DFT results

DFT (PBEsol) predicts that neutral antisite Hf on the Sn sublattice in HfO<sub>4</sub>Sn in Cmmm (24-atom cell) has a mean outward shift of the defect site's first shell of neighbours of 0.000 Å and a largest shift of a host atom of 0.007 Å.
DFT-LDA gives the (100) surface of CaPd2As2 in I4/mmm (6.4 Å film) (remark: doubtful: it includes the strain energy of another functional's geometry) a surface energy of 1.13 J/m².
Experiment gives Cu2O (cuprite, Pn-3m) an electron affinity of 3.1 eV (300 K, approximate). PBEsol+D3 gives the (111) Cu<sub>2</sub>O surface in Pn-3m (5.0 Å film) an electron affinity of 4.56 eV.
DFT (PBEsol) predicts that a Cl-for-S substitution (next to 1 Nb and 2 W) in a sheet of NbS<sub>6</sub>W<sub>2</sub> (1 in 30) has a substitution energy of -0.32 eV.
SevenNet-l3i5 (machine-learned potential) predicts that the (100) surface of NiZrP2 in P4/nmm (3.6 Å film) has a surface energy of 1.10 J/m².
r2SCANh predicts that ordered InP<sub>0.6</sub>Sb<sub>0.4</sub> in I-4m2 has a calculated band gap of 0.70 eV.
PET-OMat-S (machine-learned potential) predicts that ordered Sn<sub>0.5</sub>Si<sub>0.5</sub>C in P3m1 (remark: without LO-TO splitting) has a highest zone-center phonon frequency of 826 cm⁻¹.
DFT-LDA predicts that a neutral Zn monovacancy in zinc-blende SZn in F-43m (32-atom cell, Zn-rich) has a formation energy of 4.10 eV.
DFT (PBE) predicts that a (110)-oriented film of Cu (about 10 Å thick, with Ni for the outermost Cu) has a largest spin moment on one atom of 0.363 μB.
rSCAN predicts that ordered Mg<sub>0.75</sub>Zn<sub>0.25</sub>O in P-43m has a calculated band gap of 3.19 eV.
DFT (PBEsol) predicts that a neutral Nb monovacancy (site 1 of 2) in alpha-CNb<sub>2</sub> in Pnma (24-atom cell) has a density of states within about 0.4 eV of the Fermi level of 0.558 states/eV per atom.
DFT (PBE) predicts that a Sb-for-Si substitution (site 2 of 3) in ordered PtGe<sub>0.25</sub>Si<sub>0.75</sub> in Pm (1 in 12) has a density of states within about 0.4 eV of the Fermi level of 0.268 states/eV per atom.
DFT-LDA gives Pb<sub>3</sub>S<sub>2</sub>Se in P-3m1 a lattice constant a of 4.181 Å and a lattice constant c of 10.27 Å.
In the lab, Ga3Pt2 (P-3m1) shows a = 4.23, c = 5.18 Å (Ni2Al3 type, X-ray diffraction). DFT (PBEsol) gives Ga<sub>3</sub>Pt<sub>2</sub> in P-3m1 a lattice constant a of 4.254 Å, a lattice constant c of 5.215 Å, a density of 12.18 g/cm³, a mean distance to the nearest neighbour of 2.527 Å and a shortest distance between two atoms of 2.510 Å.
Stillinger-Weber (force field) gives ordered Zn<sub>0.75</sub>Cd<sub>0.25</sub>S<sub>0.75</sub>Se<sub>0.25</sub> in Cm a bulk modulus of 79 GPa.
DFT (PBE) gives the (100) ordered Cd<sub>0.2</sub>Hg<sub>0.8</sub>Te surface in I-4m2 (4.7 Å film) a surface energy of 0.10 J/m².
DFT (PBEsol) predicts that the (010) AsGa<sub>3</sub>P<sub>2</sub> surface in Imm2 (5.8 Å film) has a mean distance to the nearest neighbour of 2.360 Å, a distance between the film's outermost nuclei of 4.317 Å and a shortest distance between two atoms of 2.330 Å.
DFT (PBE) predicts that the (100) ordered Ta<sub>0.25</sub>Nb<sub>0.75</sub>N surface in Imm2 (5.9 Å film) has a density of states within about 0.2 eV of the Fermi level of 0.648 states/eV per atom.
PET-OMat-S (machine-learned potential) predicts that the (110) ordered Si<sub>1.5</sub>Ge<sub>0.5</sub>C surface in C222<sub>1</sub> (9.1 Å film) has a surface energy of 1.31 J/m².
DFT (PBE) gives a neutral Cl vacancy in Na2ClBr in R-3m (28-atom cell, from the pure elements) a formation energy of 4.44 eV.
DFT (PBE) gives a neutral Si monovacancy in α-cristobalite O<sub>2</sub>Si (24-atom cell, Si-rich) (remark: doubtful) a formation energy of 15.38 eV.
LAK predicts that the (100) ordered Cd<sub>0.4</sub>Zn<sub>0.6</sub>Se<sub>0.8</sub>Te<sub>0.2</sub> surface in Imm2 (4.2 Å film) has an electron affinity of 3.45 eV.
DFT (PBE) predicts that Ag substituting for Au in hcp Au in P63/mmc (1 in 36) (remark: doubtful) has a substitution energy of -0.18 eV.
DFT-LDA predicts that Fe3CoPtNi in P4mm has a density of states within about 0.4 eV of the Fermi level of 1.027 states/eV per atom, a spin polarisation near the Fermi level of -46.63 % and a largest spin moment on one atom of 2.690 μB.